Computed values

the reaction CH3OH* → CH2OH* + H* on Rh(211) precovered with 1.7 acac per nm², 1.78 nm² cell, acac: acetylacetonate by harmonic transition-state theory on rev-vdW-DF2 (remark: this method missed its lab check on clean surfaces' barriers; the barrier may be too high, as the path starts above the reactants' lowest state) → decadic logarithm of the forward rate coefficient in s⁻¹ at 200 °C 6.5, decadic logarithm of the forward rate coefficient in s⁻¹ at 300 °C 7.7, decadic logarithm of the forward rate coefficient in s⁻¹ at 400 °C 8.5, log₁₀(k_−1/s⁻¹), reverse step, per site with θ = 1 for each reacting adsorbate, T = 300 °C 5.9
cubic gallium monophosphide, Nb_{Ga} defect, spin-1/2 center with net charge +1 and nearly D_2d geometry by PBEsol on HSE06 geometries → net spin magnetization summed over all Ga sites 0.15 electrons, net spin magnetization summed over all Nb sites 0.72 electrons, net spin magnetization summed over all P sites 0.13 electrons
amorphous Ga-Zn oxide (Ga:Zn = 1:2), O atom (bonded to 1 Ga and 3 Zn; 3.58 Å from the defect) at an O vacancy (charge +2; the missing O was bonded to 1 Ga and 3 Zn; nearest metals Ga at 2.1 Å, Zn at 2.4 Å, Zn at 2.4 Å, Zn at 2.6 Å and Zn at 3.3 Å) by r2SCAN (remark: not checked against measurements; a learned potential made the glass; includes a lasting rearrangement of the glass; without the cell's charged background, about 0.2 eV higher per unit of positive charge; with the core hole its sign may differ) → initial-state contribution to the O 1s binding energy shift from the average over O atoms in the defect-free film 0.25 eV, O 1s binding energy shift without final-state effects, relative to the same atom in the absence of the defect 0.06 eV
clean silver (111) surface, ordered monolayer of the carboxylic acid C7H6O2 (R-COOH → RCOO* + ½ H2, R = phenyl) by BEEF-vdW on rev-vdW-DF2 geometries (remark: this kind of calculation missed its lab check) → most stable coverage by energy per molecule (among 3.47, 3.97 and 4.63) 4.63 molecules/nm²